bare Ge(100), with buckled dimers (p(2×2)), surface Ge atom (bonded to 4 Ge, and to Al of the adsorbate; 1.8 Å below the adsorbate-free surface's top heavy atom) beside the adsorbed product of the step AlMe2(OiPr) → AlMe(OiPr)* + Me*, coverage 0.78 per nm²
functional: r²SCAN+rVV10
remark: the product may have lower forms
shortest bond length Ge-Ge: 2.44 Å
longest bond length Ge-Ge: 2.61 Å
bond length Ge-Al (to the adsorbate): 2.73 Å